formula & space group & theory & net spin moment [Bohr magnetons per atom] \\
\hline
HfZrAu & #107 & r²SCAN & 0.00 \\